Calculated properties

- Y<sub>4</sub>MgRh [F-43m]: r²SCAN Fermi-level density of states 0.87 per eV per atom